With r²SCAN+rVV10, we obtain for tetragonal MnAu8 (I4/mmm) a magnetization M of 0.00 μ_B/atom. Calculations on orthorhombic trizinc divanadate (Cmce) with r²SCAN0 yield a magnetization M of 0.00 μ_B/atom. With DFT-PBEsol, we obtain for cubic Laves phase CaRh2 a magnetization M of 0.00 μ_B/atom. With DFT-r2SCAN, we obtain for tetragonal BaNb4O5F (P4/mmm) a magnetization M of 0.00 μ_B/atom. Calculations on Co3PtTe8 (C2/m) with r²SCAN+rVV10 yield a magnetization M of 0.00 μ_B/atom. With DFT-r2SCAN, we obtain for tetragonal BaPdPtSb2 (P4/nmm) a magnetization M of 0.00 μ_B/atom. With DFT-r2SCAN, we obtain for Ti5Si3B (P63/mcm) a magnetization M of 0.00 μ_B/atom. With r²SCAN+rVV10, we obtain for monoclinic ZnIn2SeS3 (P2/m) a magnetization M of 0.00 μ_B/atom. With DFT-PBEsol, we obtain for tetragonal IrIn5 (I4/mcm) a magnetization M of 0.00 μ_B/atom. With DFT-r2SCAN, we obtain for cubic NaAu3O4 (Pm-3n) a magnetization M of 0.00 μ_B/atom. With HSE06+D3, we obtain for CuZn2InSe4 (I-42m) a magnetization M of 0.00 μ_B/atom. With r²SCAN+U, we obtain for CaCu2O4 (I41/amd) a magnetization M of 0.00 μ_B/atom. With DFT-HSE06, we obtain for tetragonal AgGa5S8 (P-42m) a magnetization M of 0.00 μ_B/atom. Calculations on tetragonal Ca3SnTe4 (P4/mmm) with r²SCAN+rVV10 yield a magnetization M of 0.00 μ_B/atom. With DFT-r2SCAN, we obtain for monoclinic YTiNbO6 (P2_1/c) a magnetization M of 0.00 μ_B/atom. Calculations on orthorhombic NdCo2AsN (Cmcm) with DFT-r2SCAN (remark: 4f moments left out) yield a magnetization M of 0.00 μ_B/atom. With DFT-r2SCAN, we obtain for Ag2CdSiTe4 (I-42m) a magnetization M of 0.00 μ_B/atom. Calculations on rhombohedral Pt2Cu3 (R-3m) with DFT-r2SCAN yield a magnetization M of 0.00 μ_B/atom. Calculations on orthorhombic MnVO4 (Cmcm) with r²SCAN+U+rVV10 yield a magnetization M of 0.00 μ_B/atom. Calculations on galena (lead monosulfide) (Fm-3m) with DFT-r2SCAN yield a magnetization M of 0.00 μ_B/atom. With r²SCAN+rVV10, we obtain for monoclinic yttrium(III) phosphate (P2_1/c) a magnetization M of 0.00 μ_B/atom. Calculations on Ca4YO(BO3)3 (Cm) with r²SCAN+rVV10 yield a magnetization M of 0.00 μ_B/atom. Calculations on OsO3 (Fd-3m) with DFT-r2SCAN yield a magnetization M of 0.00 μ_B/atom. With DFT-r2SCAN, we obtain for Bi2O2(SO3) (P1) a magnetization M of 0.00 μ_B/atom.